Computed values

Formula & Space group & Functional & Remark & ΔHf [eV atom⁻¹] \\
\hline
Y2ZrN2 & R-3m & HSE06+D3(BJ) & - & -1.57 \\
MgZn3O4 & P-4m2 & DFT (r2SCAN) & - & -1.93 \\
MoCrLa2O8 & No. 5 & DFT (r2SCAN) & doubtful & -2.90 \\
W3Nb & Pmm2 & r²SCAN+rVV10+SOC & - & 0.15 \\
RbScC2S2O4 & P-1 & mBEEF & doubtful: it includes the strain energy of another functional's geometry & -1.75 \\
CuZnYSi2 & No. 119 & PET-OMAD-S (machine-learned potential) & - & -0.54 \\
Fe2Ca2Ge2C & No. 12 & DFT-PBEsol & - & -0.44 \\
In2Ni & No. 123 & hybrid DFT (HSE06) & - & -0.16 \\